Simulation summary

HISS gives a (110) slab of monoclinic Ti₃Nb₂Ru₅ (P2/m, #10) (5.6 Å thick) a workfunction of 3.71 eV.

HSE06 hybrid DFT predicts that a (10-10) slab of rhombohedral lithium indium selenide (R-3m, #166) (7.9 Å thick) has a workfunction of 5.29 eV.

rVV10 predicts that orthorhombic UNi₂Al₃ (Cmmm, #65) has a D(E) averaged from about 0.4 eV below to about 0.4 eV above EF of 0.929 states/eV per atom and a largest on-site spin moment of 1.716 Bohr magnetons.

HSE06 hybrid DFT gives a (100) slab of tetragonal YSc₂Sb₃ (I4/mmm, #139) (4.2 Å thick) a calculated direct band gap of 1.592 eV.